low-density a-InGaZnO$_4$ (ρ = 5.24 g/cm³), O atom (neighbours In at 2.10 Å (which has 4 O), In at 2.12 Å (5 O), In at 2.16 Å (5 O); 2.36 Å from the defect) at interstitial H (charge 0; as H on metal; nearest metals In at 2.3 Å, Ga at 3.1 Å, In at 3.1 Å, Zn at 3.2 Å and In at 3.2 Å)
functional: LAK on r2SCAN geometries
remark: a learned potential made the glass; this form is never the stable one in HSE06
isotropic ¹⁷O hyperfine coupling: -30.9 MHz
principal ¹⁷O hyperfine value (smallest in size): -17.5 MHz
principal ¹⁷O hyperfine value (middle in size): -17.8 MHz
principal ¹⁷O hyperfine value (largest in size): -57.2 MHz